formula  space group  system  theory  remark  result
CuGeSr  P6_3/mmc, no. 194  -  PBEsol+D3  -  electronic density of states near the Fermi level (within about 0.4 eV) 0.668 states/eV per atom
NbO4V  C2/m, no. 12  -  PBEsol+SOC  -  electronic density of states near the Fermi level (within about 0.4 eV) 0.486 states/eV per atom; maximum local spin moment 1.749 μ_B; magnitude of the largest atomic orbital magnetic moment 0.065 μ_B
TiCr2  Fd-3m  Hf substituting for Cr, 1 in 16  DFT-r2SCAN  -  electronic density of states near the Fermi level (within about 0.4 eV) 0.729 states/eV per atom
TaNbCo6  P4/mmm  -  DFT-PBEsol  -  electronic density of states near the Fermi level (within about 0.4 eV) 1.087 states/eV per atom; alloy formation enthalpy from the Pm-3m parent compounds TaCo3 and NbCo3 0.179 meV atom⁻¹
HfZrBi  I4mm  neutral Zr-on-Bi antisite, 27-atom cell  r²SCAN+SOC  -  electronic density of states near the Fermi level (within about 0.4 eV) 0.779 states/eV per atom
LaPdSn  P31m  neutral Pd vacancy (next to 3 La and 6 Sn), 27-atom cell  r²SCAN+SOC  -  electronic density of states near the Fermi level (within about 0.4 eV) 0.439 states/eV per atom
AgMgPdSr  R3m, no. 160  -  DFT-PBEsol  -  electronic density of states near the Fermi level (within about 0.4 eV) 0.387 states/eV per atom
CaLa2Te3  P-3m1, no. 164  -  DFT-HSE06  -  electronic density of states near the Fermi level (within about 0.4 eV) 0.368 states/eV per atom
Pd  Fm-3m, no. 225  substitutional As atom (As(Pd)), 1 in every 27 substituted  HSEsol  -  electronic density of states near the Fermi level (within about 0.4 eV) 1.145 states/eV per atom
Hf6PtSn  Pm-3  -  DFT-PBEsol  -  electronic density of states near the Fermi level (within about 0.4 eV) 0.933 states/eV per atom
Ge2HfSi4Ti3V2  Pmm2, no. 25  -  TM  -  electronic density of states near the Fermi level (within about 0.4 eV) 0.649 states/eV per atom
Sr4TaTi3O12  Im-3m  neutral Ti vacancy, 40-atom cell  HISS  -  electronic density of states near the Fermi level (within about 0.4 eV) 0.255 states/eV per atom
Nb4Ta  I4/m, no. 87  -  SG4  -  electronic density of states near the Fermi level (within about 0.4 eV) 1.413 states/eV per atom
HfSe3TaTe  P3m1, no. 156  substitutional I impurity at the Te site (I(Te)), 1 in every 4 substituted  r²SCAN+rVV10+SOC  -  electronic density of states near the Fermi level (within about 0.4 eV) 0.328 states/eV per atom
B20 AlPt  P2_13, no. 198  substitutional In impurity at the Pt site (In(Pt)), 1 in every 16 substituted  DFT-PBEsol  -  electronic density of states near the Fermi level (within about 0.4 eV) 0.202 states/eV per atom
AlMn5Nb4  P4/mmm, no. 123  neutral vacant Nb site (Va(Nb)) (14-fold site), 40 atoms per supercell  DFT-r2SCAN  -  electronic density of states near the Fermi level (within about 0.4 eV) 0.596 states/eV per atom; spin polarization ratio near the Fermi energy -1.46 %; total magnetization of the cell 28.9 μ_B; maximum local spin moment 3.397 μ_B
LaPd6Zr  P4/mmm, no. 123  -  r²SCAN+SOC  -  electronic density of states near the Fermi level (within about 0.4 eV) 0.186 states/eV per atom
MgTiZn6  P4/mmm  -  AM05  -  electronic density of states near the Fermi level (within about 0.4 eV) 0.526 states/eV per atom
trirutile O6V2W  -  substitutional Ag impurity at the W site (Ag(W)), 1 in every 4 substituted  DFT-r2SCAN  -  electronic density of states near the Fermi level (within about 0.4 eV) 0.314 states/eV per atom; spin polarization ratio near the Fermi energy 93.39 %; total magnetization of the cell 11 μ_B; maximum local spin moment 1.580 μ_B
Hf5Se7Te3  P3m1, no. 156  neutral vacant Te site (Va(Te)) (site 3 of 3), 45 atoms per supercell  r²SCAN+SOC  -  electronic density of states near the Fermi level (within about 0.4 eV) 0.292 states/eV per atom
SnGe  R-3m  Si substituting for Sn (next to 4 Ge), 1 in 16  DFT-r2SCAN  -  electronic density of states near the Fermi level (within about 0.4 eV) 0.108 states/eV per atom
4Hb-Se2Ta  P6_3/mmc, no. 194  substitutional Cl impurity at the Se site (Cl(Se)) (site 1 of 2), 1 in every 24 substituted  BEEF-vdW  -  electronic density of states near the Fermi level (within about 0.4 eV) 0.577 states/eV per atom
N5O2Zr5  C2/m, no. 12  neutral vacant Zr site (Va(Zr)) (next to 5 N and 2 O), 36 atoms per supercell  HSEsol  -  electronic density of states near the Fermi level (within about 0.4 eV) 0.102 states/eV per atom
AgCu2Pt9  P4/mmm, no. 123  substitutional Pb impurity at the Ag site (Pb(Ag)), 1 in every 4 substituted  r²SCAN+SOC  -  electronic density of states near the Fermi level (within about 0.4 eV) 0.837 states/eV per atom
FePt4Rh5  P4/mmm, no. 123  -  DFT-r2SCAN  not the ground state; doubtful  electronic density of states near the Fermi level (within about 0.4 eV) 1.292 states/eV per atom; spin polarization ratio near the Fermi energy -0.65 %; maximum local spin moment 3.307 μ_B
Au10CaCu2  P-1, no. 2  -  DFT-r2SCAN  -  electronic density of states near the Fermi level (within about 0.4 eV) 0.264 states/eV per atom
AgPtZr4  P4/mmm, no. 123  -  optB88-vdW  -  electronic density of states near the Fermi level (within about 0.4 eV) 0.668 states/eV per atom
Co4GaLa  P-6m2, no. 187  substitutional Cd impurity at the Ga site (Cd(Ga)), 1 in every 6 substituted  DFT-r2SCAN  -  electronic density of states near the Fermi level (within about 0.4 eV) 0.863 states/eV per atom; spin polarization ratio near the Fermi energy -49.86 %; total magnetization of the cell 34.89 μ_B; maximum local spin moment 1.830 μ_B
PdSi4Ti2Zr  Pm, no. 6  -  WC  -  electronic density of states near the Fermi level (within about 0.4 eV) 0.477 states/eV per atom
B6Y  Pm-3m, no. 221  substitutional Ga impurity at the B site (Ga(B)), 1 in every 24 substituted  r²SCAN+SOC  -  electronic density of states near the Fermi level (within about 0.4 eV) 0.123 states/eV per atom
MoSe4Ta  Cm, no. 8  -  DFT-PBEsol  -  electronic density of states near the Fermi level (within about 0.4 eV) 0.328 states/eV per atom
D0c AlPt3  -  substitutional Si impurity at the Al site (Si(Al)), 1 in every 8 substituted  HSE03  -  electronic density of states near the Fermi level (within about 0.4 eV) 0.405 states/eV per atom